DFT-r2SCAN gives CoRuMoNb (space group Pmmm) (+1% biaxial strain in the (100) plane, other dimensions held) a computed E_gap of 0.00 eV.

DFT (LDA) gives CoFeB (space group Fmmm) a DOS near EF (about ±0.2 eV) of 0.868 states/eV per atom, a spin polarisation near the Fermi level of -23.67 % and a maximum local spin moment of 1.830 Bohr magnetons.

DFT (LDA) predicts that Sn3RbCs2I9 (space group P-3m1) has a computed E_gap of 0.00 eV.

PET-OMat-S (machine-learned potential) predicts that NiPd2Co (space group P2/m) has a compression modulus of 165 GPa.